Simulation summary

Formula; Symmetry; Case; Theory; Electron work function [eV]
Zn4Ag4Au; I4/mmm; (110) facet, 18.6 Å film; AM05; 4.15